According to SG4, the (100) facet of TaNbNi [Fddd] (slab thickness = 3.8 Å) (remark: doubtful: it includes the strain energy of another functional's geometry) has a specific surface energy of 2.90 J/m².
At the r²SCAN level, the (010) facet of Mg3LaY2Ir3 [Amm2] (slab thickness = 6.3 Å) shows a specific surface energy of 1.35 J/m².
At the r²SCAN+rVV10 level, the (10-10) surface of TlNO2 [P3121] (15.9 Å film) (remark: doubtful: it includes the strain energy of another functional's geometry) shows a specific surface energy of 0.26 J/m².
According to vdW-DF, the (100) facet of CsAlH2 [Cmcm] (slab thickness = 14.8 Å) (remark: doubtful: it includes the strain energy of another functional's geometry) has a specific surface energy of 0.45 J/m².
According to optB88-vdW, the (11-20) facet of BaPt2In [P6_3/mmc] (slab thickness = 11.6 Å) (remark: doubtful: it includes the strain energy of another functional's geometry) has a specific surface energy of 1.00 J/m².
According to PET-OMat-S (machine-learned potential), the (010) facet of Pt7Cu5 [C2/m] (slab thickness = 4.0 Å) has a specific surface energy of 1.92 J/m².
At the PET-OMat-S (machine-learned potential) level, the (110) facet of TiAu3Zn2 [P4/mmm] (slab thickness = 6.5 Å) shows a specific surface energy of 0.96 J/m².
According to PET-OMat-S (machine-learned potential), the (001) facet of ZrMoGe [Pnma] (slab thickness = 12.4 Å) has a specific surface energy of 2.06 J/m².
According to PET-MAD-S 1.6+D3(BJ) (machine-learned potential), the (101) facet of digallium pentatelluride [I4/m] (slab thickness = 5.1 Å) has a specific surface energy of 0.26 J/m².
At the SCAN+rVV10 level, the (010) surface of SnGeBi2Se5 [Cm] (8.7 Å film) (remark: doubtful: it includes the strain energy of another functional's geometry) shows a specific surface energy of 0.33 J/m².
According to r²SCAN, the (010) surface of FeCr2S4 [C2/m] (7.8 Å film) (remark: doubtful: the cell isn't fully relaxed) has a specific surface energy of -0.18 J/m².
According to r²SCAN, the (11-20) facet of Sc2Zr3Zn2 [R3m] (slab thickness = 11.9 Å) has a specific surface energy of 1.55 J/m².
At the HSE06 level, the (010) surface of TiV2C2 [Immm] (8.0 Å film) (remark: doubtful: it includes the strain energy of another functional's geometry) shows a specific surface energy of 2.43 J/m².
According to vdW-DF-cx, the (010) facet of PdAgS4 [P2/c] (slab thickness = 7.7 Å) (remark: doubtful: it includes the strain energy of another functional's geometry) has a specific surface energy of 0.46 J/m².
According to r²SCAN, the (001) facet of ordered Ga0.5Al0.5P [P2_1/m] (slab thickness = 19.3 Å) has a specific surface energy of 0.47 J/m².
At the r²SCAN+rVV10 level, the (100) facet of InAlPAs [Pmn2_1] (slab thickness = 6.1 Å) (remark: doubtful: it includes the strain energy of another functional's geometry) shows a specific surface energy of 0.95 J/m².
At the r²SCAN+SOC level, the (100) surface of Ta5Mo [C2/m] (19.6 Å film) (remark: doubtful: it includes the strain energy of another functional's geometry) shows a specific surface energy of 2.76 J/m².
At the r²SCAN level, the (10-10) facet of LuAgTe2 [P-3m1] (slab thickness = 11.1 Å) shows a specific surface energy of 0.52 J/m².
According to r²SCAN+rVV10, the (100) facet of SrRuAgP [P4/nmm] (slab thickness = 7.9 Å) (remark: doubtful: it includes the strain energy of another functional's geometry) has a specific surface energy of 1.34 J/m².
At the r²SCAN level, the (100) facet of gamma-tellurium dioxide (slab thickness = 6.4 Å) shows a specific surface energy of 0.55 J/m².
At the GGA-PBEsol level, the (11-20) facet of LaYBiTe [R3m] (slab thickness = 9.0 Å) shows a specific surface energy of 0.90 J/m².
According to LDA, the (0001) facet of Pd3Se2 [R32] (slab thickness = 13.0 Å) (remark: doubtful: it includes the strain energy of another functional's geometry) has a specific surface energy of 1.30 J/m².
According to GGA-PBEsol, the (11-20) facet of LaZnSi [P-6m2] (slab thickness = 16.7 Å) has a specific surface energy of 1.42 J/m².
At the AM05 level, the (11-20) facet of NiAgF2 [R-3m] (slab thickness = 5.8 Å) (remark: doubtful: it includes the strain energy of another functional's geometry) shows a specific surface energy of 0.71 J/m².